Al7BN8 in Cm, No. 8, Pd_Al, an ordered alloy, on the 4b site with 4 N neighbours at a mean 1.90 Å by DD-RSH-CAM (remark: less sure for a partly filled d or f shell) -> transition level ε(3+/4+) measured from the VBM 0.39 eV, transition level ε(3+/4+) measured down from the CBM 5.51 eV, transition level ε(2+/3+) measured from the VBM 1.04 eV, transition level ε(2+/3+) measured down from the CBM 4.86 eV, transition level ε(0/2+) measured from the VBM 2.00 eV, transition level ε(0/2+) measured down from the CBM 3.89 eV
diffusion of W along the Cu(111)–β-Si3N4(0001) coincidence boundary, matched at 9:1 surface cells, rotated by 0°, Si3N4 strained by -0.3% and -0.3% by RPBE (remark: the same calculation in r2SCAN missed its lab check; an idealized interface; may depend on the cell's width) -> migration energy of the W interstitial or interstitialcy along [-101] 1.50 eV, migration energy of the W interstitial or interstitialcy along [1-21] 1.50 eV
4H-SiC in P63mc, No. 186, nearest-neighbor C_i–Si_C pair, 4H polytype, charge +1, spin 1/2, on the quasi-cubic site of C, about Cs symmetry, nucleus: Si with 3 C at 1.85 to 1.87 Å and 1 Si at 2.18 Å, 2.93 Å from the atom with the most spin, mean of 2 alike by r²SCAN on HSE06 geometries (remark: this charge is never the stable one; the isotropic part lacks core polarization) -> isotropic ²⁹Si hyperfine parameter A_iso -59.5 MHz, axial component b of the ²⁹Si hyperfine tensor (A∥ = a + 2b) -6.20 MHz
HF attack on an AlCl2(H2O)-PH2 cluster representing AlP with Al–P bond rupture in aqueous medium, 3 further explicit waters, etchant at 1 mol/L, a path on which the metal first binds the new group by PBE0-D3(BJ)/SMD//B3LYP-D4 (remark: this method missed its lab check; in ωB97M-V/SMD it lies below a neighboring minimum, so is no barrier from that side; includes the metal's uptake of water; the metal may hold too few waters) -> G_rel of the 3rd TS (Al-P bond-breaking step, T = 25 °C, zero at isolated reactants) -84.2 kJ mol⁻¹
theta-Al2O3, nearest-neighbor N_O–Mg_Al pair, charge +1, spin 1/2, on the O site with 3 Al at a mean 1.83 Å and the Al site with 6 O at a mean 1.93 Å, about C1 symmetry, nucleus: N with 1 O at 1.38 Å and 2 Al at 1.91 to 2.10 Å, part of the defect and with the most spin by DFT-HSE06 -> ¹⁴N Fermi contact hyperfine constant 30.4 MHz, nitrogen-14 anisotropic hyperfine parameter (A∥ − a)/2 37.8 MHz, ¹⁴N nuclear quadrupole coupling constant -6.85 MHz, EFG asymmetry (Vxx − Vyy)/Vzz 0.62, Voronoi atomic spin population ρ 0.716 electrons, s-projected spin magnetization within the atom's PAW sphere 0.020 electrons
NH2/IrO2(110), clean surface, coverage 0.83 per nm², intact by r²SCAN+rVV10 (remark: the thin slab distorts) -> adsorption-induced deformation energy of the surface 0.20 eV, E(adsorbate in adsorbed geometry) − E(relaxed free adsorbate) 0.08 eV, interaction energy of the strained adsorbate and surface in the distortion/interaction analysis -3.54 eV, nonlocal correlation contribution to the adsorption energy (dispersion) -0.17 eV, change in zero-point energy upon adsorption 0.17 eV, largest harmonic wavenumber of the adsorbed species 3607 1/cm
reaction Co(tmeda)Cl2* → Co(tmeda)Cl* + Cl* on Co(0001), tmeda: tetramethylethylenediamine by harmonic transition-state theory on optB88-vdW//rev-vdW-DF2 (remark: the same calculation in rev-vdW-DF2 missed its lab check on barriers; a bond is so stretched that an adsorbate may be little more than its pieces; the path may not begin at the reactant's pose; it probably has a faster way to split; no saddle was found on the path; further bonds break past the saddle) -> log10(kf/s⁻¹) at 200 °C 12.3, log10(kf/s⁻¹) at 300 °C 12.6, log10(kf/s⁻¹) at 400 °C 12.8
an O vacancy in amorphous In-Ga-Zn oxide (In:Ga:Zn = 1:2:1), 171-atom sample no. 3 by DD-PBE0 + transition-state theory with r²SCAN prefactors (remark: a learned potential made the glass; not checked against measurements; corrected for the glass's own relaxation) -> lg(D0 / cm² s⁻¹), charge state +2, Arrhenius fit over 100–400 °C -2.5
beta-Ga2O3 in C2/m, Ca on Ga's site next to Sn on Ga's site, charge +1, spin 1/2, on the Ga site with 6 O at a mean 2.00 Å and the Ga site with 6 O at a mean 2.00 Å, about C1 symmetry by r²SCAN on HSE06 geometries -> net unpaired spin on all calcium atoms combined 0.00 electrons, net unpaired spin on all gallium atoms combined -0.02 electrons, net unpaired spin on all oxygen atoms combined 1.02 electrons, net unpaired spin on all tin atoms combined 0.00 electrons
Si nitride Si-N scission by H3PO4 (Si(OH)3-NHSiH3 cluster, aqueous phase), 1 further explicit water, etchant at 1 mol/L, associative path by ωB97M-V/C-PCM//B3LYP-D4 (remark: this method missed its lab check; the change with temperature is unreliable; ωB97M-V's Si-N barriers are far below those from measured etch rates) -> log10(k_Eyring/s⁻¹) per bond at 80 °C with 1 mol/L etchant 5.6, log10(k_Eyring/s⁻¹) per bond at 160 °C with 1 mol/L etchant 5.0
hydroxyl-terminated wurtzite ZnO(0001) with bridging OH at a surface density of 5.6 nm⁻², C atom (in C5H14NOSn; bonded to 3 H and N; one of 2 alike) of the adsorbed product of the step O-Sn(iPr)(NMe2)2* + H2O → O-Sn(iPr)(NMe2)(OH)* + HNMe2 (earlier: Sn(iPr)(NMe2)3 binds at O-H and loses NMe2 as HNMe2), coverage 0.92 per nm² by r²SCAN ΔSCF on r²SCAN+rVV10 geometries (remark: its lab check passed, but had no case like this; the slab has an unscreened polarization field; the slab's own field lowers the top's lines by roughly 0.2 eV against the substrate's; the product may have lower forms) -> EB(C 1s) (adsorbate-free surface E_vac = 0, calibrated to one experimental line) 288.63 eV
C diffusion along the Σ5 (210)[001] symmetric tilt grain boundary in fcc Ag by RPBE (remark: the same calculation in r2SCAN missed its lab check) -> excess energy of C on a substitutional site over the most favorable C configuration there 0.30 eV, interstitial carbon energy relative to the most stable carbon state there 0.00 eV
polar orthorhombic (Pca21) Hf0.5Zr0.5O2 with Ca on 6.25% of the cation sites and Ta on 12.5% of the cation sites, stress-free, one quasi-random Hf13Zr13Ta4Ca2O64 cell, uniform polarization reversal with oxygen crossing the cation planes, through Pbcm by DFT-PBEsol (remark: not checked against measurements) -> polarization switching barrier 142.6 meV per formula unit, total energy change on polarization reversal with the dopant configuration frozen 3.0 meV per formula unit, half the switched polarization along c 67.9 μC/cm²
cubic diamond (C), nearest-neighbor Mg_C–Al_C pair, charge +1, spin 1, about C3v symmetry, nucleus: C with 4 C at 1.49 to 1.55 Å, 1.49 Å from the atom with the most spin, mean of 3 alike by DFT-HSE06 -> A(¹³C) principal value (smallest in magnitude) -6.62 MHz, ¹³C hyperfine principal value A2 (intermediate in magnitude) -8.68 MHz, ¹³C hyperfine principal value Azz (largest in magnitude) -9.19 MHz, core contribution to A_iso(¹³C) 0.57 MHz
amorphous oxide of In and Ga in the atomic ratio 1:2, metal atom (of those within 4 Å) whose 1s level changes most at interstitial H (charge +1) by HSE06 on r²SCAN geometries (remark: such values missed their lab check; a learned potential made the glass; some sites include a lasting rearrangement of the glass) -> average magnitude of C_Q(⁷¹Ga) over 21 such Ga sites 20.3 MHz, min abs(C_Q) of ⁷¹Ga for 21 sites with Ga as that atom 7.1 MHz, absolute ⁷¹Ga C_Q (highest of 21 sites where that metal is Ga) 35.0 MHz, SD (1σ) of absolute ⁷¹Ga C_Q values (21 Ga sites) 7.4 MHz, mean abs. C_Q(⁷¹Ga), 11 GaO_4 sites 18.6 MHz, mean abs. C_Q(⁷¹Ga), 10 GaO_5 sites 22.0 MHz
GeO2-on-germanium system with (001) substrate orientation, O vacancy (charge 0; 4.9 Å into the amorphous GeO2 from the interface; nearest its centre are Ge at 1.6 Å, O at 2.6 Å and O at 2.9 Å) in a stack by PBEsol on HSE06 geometries (remark: atoms' shifts narrowly missed their lab check; one small model of the interface; atoms move off their sites) -> defect-induced O 1s BE shift without final-state effects (one atom 3.7 Å from the defect center, 2nd highest signed value of the 3 site types there) -0.24 eV, defect-induced initial-state O 1s binding-energy shift for one atom 3.7 Å from the defect center (highest value among 3 site types at that distance) -0.01 eV, initial-state shift in the 1s binding energy of one oxygen atom caused by the defect centered 4.1 Å away -0.15 eV, average initial-state Ge 2p BE shift due to the defect for 2 atoms 4.3 Å from its center -0.21 eV